Rb$_2$SbB$_3$O$_8$ in P2$_1$/c, No. 14, silicon substituting for antimony
functional: r2SCAN with HSE06 band edges
remark: further charges may be stable
(-/0) thermodynamic transition level above the valence band edge: 2.64 eV
(-/0) thermodynamic transition level below the conduction band edge: 3.03 eV

Li$_2$AgSb (110) in F-43m, No. 216, Li$_2$AgSb-terminated, with Li$_2$AgSb beneath
functional: r²SCAN
outward relaxation of surface Ag atoms relative to the slab center: -0.36 Å
outward relaxation of surface Sb atoms relative to the slab center: 0.17 Å

TeF$_4$ (100) in P2$_1$2$_1$2$_1$, No. 19, F-terminated, with F (out of TeF), F, Te (out of TeF), F and F beneath, from the bulk band edges
functional: HSE
valence band maximum below the vacuum level: 9.88 eV

CaGa$_2$O$_4$ in P2$_1$/c, No. 14, fluorine substituting for oxygen, site 4e, (x, y, z) = (0.03, 0.53, 0.82), μ limit with the lowest defect E$_{form}$
functional: r2SCAN with HSE06 band edges
defect formation energy E^f for a mid-gap Fermi level: 0.06 eV

stannite Cu$_2$CdSnSe$_4$ in I-42m, No. 121, lithium substituting for cadmium
functional: HSE
(-/0) thermodynamic transition level above the valence band edge: 0.04 eV
(-/0) thermodynamic transition level below the conduction band edge: 0.57 eV

YH$_2$Br in R-3m, No. 166
functional: HSE
calculated E$_g$ (monolayer): 2.50 eV

BaAl$_4$Sb$_2$O$_{12}$ (110) in I4/m, No. 87, terminated by half a plane of Ba, with 3 O beneath
functional: r²SCAN
surface energy σ: 1.14 J/m^2

ordered Mg$_{0.8}$Cd$_{0.2}$S (10-10) in P3m1, No. 156, Mg$_5$S$_5$-terminated, with Mg$_3$Cd$_2$S$_5$ beneath, from the bulk band edges
functional: r²SCAN
valence band maximum below the vacuum level: 6.26 eV

Ga$_4$SnO$_7$ in Pmn2$_1$, No. 31, chlorine substituting for oxygen, 4b (0.14, 0.18, 0.65)
functional: r2SCAN with HSE06 band edges
(-/+) thermodynamic transition level above the valence band edge: 2.97 eV
(-/+) thermodynamic transition level below the conduction band edge: 0.93 eV

RbBaScSi$_3$O$_9$ in P2$_1$/c, No. 14, potassium substituting for barium
functional: r2SCAN with HSE06 band edges
remark: further charges may be stable
(-/0) thermodynamic transition level above the valence band edge: 1.48 eV
(-/0) thermodynamic transition level below the conduction band edge: 5.02 eV

ScSb$_3$Te$_6$ in R-3m, No. 166, scandium-on-antimony antisite defect, under the most favorable growth conditions for the defect
functional: r2SCAN+rVV10 with HSE06 band edges
defect formation energy E^f for a mid-gap Fermi level: 0.08 eV

β-Si$_3$N$_4$ in P6$_3$/m, No. 176, carbon-hafnium pair (C$_{N}$–Hf$_{Si}$)
functional: PBE0
remark: some electrons of C_N–Hf_Si(-2) may be the host's own
association energy for C$_{N}$[-] + Hf$_{Si}$[-] → (C$_{N}$–Hf$_{Si}$)[2-] (positive means attraction): -0.93 eV

PdTeS in P3m1, No. 156
functional: r2SCAN+rVV10
exfoliation energy: 46.9 meV Å⁻²
exfoliation energy E$_{exf}$: 198 meV per atom
electrostatic potential step across the monolayer: 1.57 eV
monolayer thickness excluding van der Waals radii: 2.66 Å

La$_2$IrAg in P2$_1$/m, No. 11, vacancy-mediated lanthanum self-diffusion, path: the easiest that leads in all three directions
functional: r2SCAN on a learned potential's paths
3D migration barrier: 1.60 eV

BaGaF5 in P212121, interstitial F, in the growth that favours it most
functional: r2SCAN with HSE06 band edges
defect formation energy E^f for a mid-gap Fermi level: 1.07 eV

La$_2$O$_2$Se in P-3m1, No. 164, thulium substituting for lanthanum
functional: r2SCAN with HSE06 band edges
remark: 4f levels left out
(0/+) thermodynamic transition level above the valence band edge: 0.16 eV
(0/+) thermodynamic transition level below the conduction band edge: 3.22 eV
(-/0) thermodynamic transition level above the valence band edge: 3.08 eV
(-/0) thermodynamic transition level below the conduction band edge: 0.30 eV

α-Al$_2$O$_3$, lanthanum-titanium pair (La$_{Al}$–Ti$_{Al}$)
functional: HSE
(2+/3+) thermodynamic transition level above the valence band edge: 0.07 eV
(2+/3+) thermodynamic transition level below the conduction band edge: 8.03 eV
(+/2+) thermodynamic transition level above the valence band edge: 0.46 eV
(+/2+) thermodynamic transition level below the conduction band edge: 7.65 eV
(0/+) thermodynamic transition level above the valence band edge: 4.25 eV
(0/+) thermodynamic transition level below the conduction band edge: 3.85 eV

ZnBr$_2$ in I4$_1$/acd, No. 142, zinc-site vacancy
functional: r2SCAN+rVV10 with HSE06 band edges
(0/+) thermodynamic transition level above the valence band edge: 0.83 eV
(0/+) thermodynamic transition level below the conduction band edge: 3.68 eV
(-/0) thermodynamic transition level above the valence band edge: 1.45 eV
(-/0) thermodynamic transition level below the conduction band edge: 3.07 eV
(2-/-) thermodynamic transition level above the valence band edge: 1.86 eV
(2-/-) thermodynamic transition level below the conduction band edge: 2.65 eV

ErMn2 in P63/mmc, (10-10) surface, ending in Er2Mn over Mn
functional: r²SCAN
workfunction: 3.47 eV

HfO$_2$ in Pca2$_1$, No. 29, diffusion of the W$_{Hf}$-V$_{Hf}$ complex, polar orthorhombic, charge state -2
functional: HSE
migration barrier E$_m$ in the [1 0 0] direction: 2.96 eV
energy at the top of the highest solute-atom jump: 2.69 eV

romarchite (SnO), potassium-sodium pair (K$_{Sn}$–Na$_{Sn}$)
functional: HSE
remark: shallow levels aren't counted
lowest-energy charge state throughout the bandgap: -2 e

Al$_{0.364}$Ga$_{0.636}$As in F-43m, No. 216, random alloy
functional: HSE
calculated band-gap energy: 1.85 eV

SiSeS in P2$_1$/c, No. 14, fluorine substituting for sulfur
functional: r2SCAN+rVV10 with HSE06 band edges
(0/+) thermodynamic transition level above the valence band edge: 1.54 eV
(0/+) thermodynamic transition level below the conduction band edge: 2.15 eV
(-/0) thermodynamic transition level above the valence band edge: 2.17 eV
(-/0) thermodynamic transition level below the conduction band edge: 1.53 eV

Al2SiO5 in Pnnm, (101) surface, ending in O over O and AlSi
functional: r²SCAN
outward relaxation of surface O atoms relative to the slab center: 0.07 Å

Ca$_6$Sn$_2$Ge (10-10) in P-62m, No. 189, terminated by half a plane of Ca$_2$Ge, with Ca beneath
functional: r²SCAN
outward relaxation of surface Ge atoms relative to the slab center: -0.42 Å

C$_3$H$_5$LiO$_4$ (10-2) in P2$_1$/c, No. 14, terminated by half a plane of H, with LiO beneath
functional: r2SCAN+rVV10
outward relaxation of surface H atoms relative to the slab center: 0.01 Å

KZn2(BO3)Cl2 in R32, interstitial H
functional: r2SCAN with HSE06 band edges
(-/+) thermodynamic transition level above the valence band edge: 3.70 eV
(-/+) thermodynamic transition level below the conduction band edge: 1.89 eV

ordered ZnSe$_{0.75}$S$_{0.25}$ (100) in P-43m, No. 215, terminated by half a plane of Zn, with 2 Se beneath, from the bulk band edges
functional: HSE
electron affinity χ: 3.39 eV

Sn$_{0.125}$Cd$_{0.875}$Se in P6$_3$mc, No. 186, random alloy
functional: HSE
remark: The cell didn't keep the structure that is given, since its atoms moved up to 0.9 Å from their sites, so its values are those of a distorted form
calculated band-gap energy: 1.32 eV

Nd(SO$_4$)(OH) in P2$_1$/c, No. 14, calcium substituting for neodymium
functional: r2SCAN with HSE06 band edges
remark: further charges may be stable
E$_{ZPL}$ (electron capture, initial charge 0): 5.54 eV
lattice relaxation energy for electron capture by the 0 charge state: 1.79 eV
mean phonon energy of the q → q − 1 electron-capture transition with q = 0: 71 meV
classical NMP barrier (e⁻ capture, initial charge state 0): 1.95 eV
emission peak energy for radiative electron capture in charge state 0: 3.74 eV
emission linewidth at 300 K for electron capture by the 0 charge state: 0.90 eV

Ni3Sn-type La$_3$Al, neutral aluminum-site vacancy, aluminum chemical potential at its upper limit
functional: r²SCAN
energy of formation: 2.61 eV

BiBO$_3$ in P2$_1$/c, No. 14, nitrogen substituting for oxygen, site 4e, (x, y, z) = (0.26, 0.02, 0.36), μ limit with the lowest defect E$_{form}$
functional: r2SCAN with HSE06 band edges
defect formation energy E^f for a mid-gap Fermi level: 2.31 eV